Calculated properties

1. Ga-Zn-O in the amorphous phase (Ga:Zn at. ratio 5:1), O atom (neighbours Ga at 1.87 Å (which has 5 O), Ga at 1.95 Å (6 O), Ga at 1.98 Å (5 O), Ga at 2.34 Å (4 O); 3.74 Å from the defect) at an O vacancy (charge 0; the missing O was bonded to 3 Ga; nearest metals Ga at 1.5 Å, Ga at 1.6 Å, Ga at 2.2 Å, Ga at 3.1 Å and Zn at 3.5 Å): r²SCAN (remark: not checked against measurements; a learned potential made the glass; with the core hole its sign may differ) initial-state O 1s core-level binding energy shift relative to the O average in the defect-free film -0.05 eV, O 1s BE shift (initial state only, same atom, defective minus pristine) -0.49 eV
2. amorphous In-Zn oxide (In:Zn = 5:1), O atom (bonded to 3 In; 3.79 Å from the defect) at an O vacancy with one H 3.7 Å away (charge -1; as H on metal; the missing O was bonded to 3 In; the metals nearest to the vacant site are In at 1.9 Å, In at 2.0 Å, In at 2.4 Å, In at 2.7 Å and Zn at 4.0 Å): r²SCAN (remark: not checked against measurements; a learned potential made the glass; the structure isn't a minimum in HSE06; it may ionize in a larger cell; metals trap two of the electrons, and in HSE06 such forms are almost never as stable as charge +1; without the cell's charged background, about 0.2 eV higher per unit of positive charge; with the core hole its sign may differ) initial-state O 1s core-level binding energy shift relative to the O average in the defect-free film -0.56 eV, O 1s BE shift (initial state only, same atom, defective minus pristine) -0.19 eV
3. amorphous In-Ga oxide (In:Ga = 1:5), O atom (bonded to 1 In and 2 Ga; 2.91 Å from the defect) at interstitial H (charge -1; as a hydroxyl; nearest metals In at 2.5 Å, Ga at 2.6 Å, Ga at 2.6 Å, In at 3.0 Å and Ga at 3.2 Å): r²SCAN (remark: not checked against measurements; a learned potential made the glass; metals trap two of the electrons, and in HSE06 such forms are almost never as stable as charge +1; without the cell's charged background, about 0.2 eV higher per unit of positive charge; with the core hole its sign may differ) initial-state O 1s core-level binding energy shift relative to the O average in the defect-free film 0.64 eV, O 1s BE shift (initial state only, same atom, defective minus pristine) -0.18 eV
4. Ga-Zn-O in the amorphous phase (Ga:Zn at. ratio 1:2), O atom (bonded to 1 Ga and 3 Zn; 3.79 Å from the defect) at an O vacancy (charge +2; the missing O was bonded to 1 Ga and 3 Zn; nearest metals Zn at 2.1 Å, Zn at 2.3 Å, Zn at 2.5 Å, Ga at 3.1 Å and Zn at 3.3 Å): r²SCAN (remark: not checked against measurements; a learned potential made the glass; includes a lasting rearrangement of the glass; without the cell's charged background, about 0.2 eV higher per unit of positive charge; with the core hole its sign may differ) initial-state O 1s core-level binding energy shift relative to the O average in the defect-free film 0.49 eV, O 1s BE shift (initial state only, same atom, defective minus pristine) 0.21 eV
5. In-Zn-O in the amorphous phase (In:Zn at. ratio 1:5), O atom (bonded to 5 Zn; to 4 Zn without the defect; 2.70 Å from the defect) at an O vacancy (charge 0; the missing O was bonded to 4 Zn; nearest metals Zn at 1.6 Å, Zn at 1.8 Å, Zn at 1.8 Å, Zn at 2.2 Å and Zn at 2.7 Å): r²SCAN (remark: not checked against measurements; a learned potential made the glass; it may ionize in a larger cell; with the core hole its sign may differ) initial-state O 1s core-level binding energy shift relative to the O average in the defect-free film 0.22 eV, O 1s BE shift (initial state only, same atom, defective minus pristine) 0.15 eV
6. amorphous 1:4:1 indium-gallium-zinc oxide, O atom (bonded to 3 Ga; 2.71 Å from the defect) at interstitial H (charge +1; as a hydroxyl; nearest metals Ga at 2.3 Å, In at 2.5 Å, In at 2.5 Å, Ga at 2.6 Å and Ga at 2.8 Å): r²SCAN (remark: not checked against measurements; a learned potential made the glass; without the cell's charged background, about 0.2 eV higher per unit of positive charge; with the core hole its sign may differ) initial-state O 1s core-level binding energy shift relative to the O average in the defect-free film 0.51 eV, O 1s BE shift (initial state only, same atom, defective minus pristine) 0.13 eV
7. In-Ga-O in the amorphous phase (In:Ga at. ratio 1:2), O atom (bonded to 2 In and 1 Ga; 3.68 Å from the defect) at interstitial H (charge -1; as H on metal; nearest metals In at 1.7 Å, In at 2.3 Å, Ga at 3.0 Å, In at 3.1 Å and Ga at 3.1 Å): r²SCAN (remark: not checked against measurements; a learned potential made the glass; usually not the lowest form at this charge; without the cell's charged background, about 0.2 eV higher per unit of positive charge; with the core hole its sign may differ) initial-state O 1s core-level binding energy shift relative to the O average in the defect-free film -0.58 eV, O 1s BE shift (initial state only, same atom, defective minus pristine) 0.01 eV
8. amorphous 2:3:1 indium-gallium-zinc oxide, O atom (neighbours Ga at 1.80 Å (which has 4 O), Ga at 1.95 Å (5 O), In at 2.14 Å (5 O); 2.65 Å from the defect) at interstitial H (charge -1; as H on metal; nearest metals In at 1.9 Å, In at 1.9 Å, In at 2.8 Å, Ga at 3.0 Å and Ga at 3.1 Å): r²SCAN (remark: not checked against measurements; a learned potential made the glass; usually not the lowest form at this charge; includes a lasting rearrangement of the glass; without the cell's charged background, about 0.2 eV higher per unit of positive charge; with the core hole its sign may differ) initial-state O 1s core-level binding energy shift relative to the O average in the defect-free film -1.11 eV, O 1s BE shift (initial state only, same atom, defective minus pristine) -1.24 eV
9. Ga-Zn-O in the amorphous phase (Ga:Zn at. ratio 2:1), O atom (bonded to 2 Ga and 2 Zn; 3.64 Å from the defect) at interstitial H (charge -1; as a hydroxyl; nearest metals Zn at 2.4 Å, Ga at 2.4 Å, Ga at 2.4 Å, Zn at 2.5 Å and Ga at 2.6 Å): r²SCAN (remark: not checked against measurements; a learned potential made the glass; metals trap two of the electrons; includes a lasting rearrangement of the glass; without the cell's charged background, about 0.2 eV higher per unit of positive charge; with the core hole its sign may differ) initial-state O 1s core-level binding energy shift relative to the O average in the defect-free film 0.91 eV, O 1s BE shift (initial state only, same atom, defective minus pristine) -0.11 eV
10. amorphous 3:1:2 indium-gallium-zinc oxide, O atom (bonded to 3 In and 1 Zn; to 2 In and 1 Zn without the defect; 2.72 Å from the defect) at an O vacancy holding two H (charge +2; as one H on metal and a hydroxyl; the missing O was bonded to 4 In; nearest metals In at 2.1 Å, In at 2.3 Å, In at 2.3 Å, In at 2.6 Å and Ga at 3.5 Å): r²SCAN (remark: not checked against measurements; a learned potential made the glass; without the cell's charged background, about 0.2 eV higher per unit of positive charge; with the core hole its sign may differ) initial-state O 1s core-level binding energy shift relative to the O average in the defect-free film -0.02 eV, O 1s BE shift (initial state only, same atom, defective minus pristine) 0.41 eV
11. In-Ga-O in the amorphous phase (In:Ga at. ratio 2:1), O atom (bonded to 1 In and 2 Ga; 2.20 Å from the defect) at interstitial H (charge +1; as a hydroxyl; nearest metals In at 2.6 Å, In at 2.6 Å, In at 2.8 Å, Ga at 2.8 Å and Ga at 3.0 Å): r²SCAN (remark: not checked against measurements; a learned potential made the glass; without the cell's charged background, about 0.2 eV higher per unit of positive charge; with the core hole its sign may differ) initial-state O 1s core-level binding energy shift relative to the O average in the defect-free film -0.17 eV, O 1s BE shift (initial state only, same atom, defective minus pristine) 0.15 eV
12. amorphous 4:1:1 indium-gallium-zinc oxide, O atom (bonded to 2 In and 2 Ga; 2.66 Å from the defect) at interstitial H (charge -1; as a hydroxyl; nearest metals Zn at 2.4 Å, In at 2.6 Å, In at 2.7 Å, In at 3.0 Å and In at 3.3 Å): r²SCAN (remark: not checked against measurements; a learned potential made the glass; metals trap two of the electrons, and in HSE06 such forms are almost never as stable as charge +1; includes a lasting rearrangement of the glass; without the cell's charged background, about 0.2 eV higher per unit of positive charge; with the core hole its sign may differ) initial-state O 1s core-level binding energy shift relative to the O average in the defect-free film -0.13 eV, O 1s BE shift (initial state only, same atom, defective minus pristine) -0.06 eV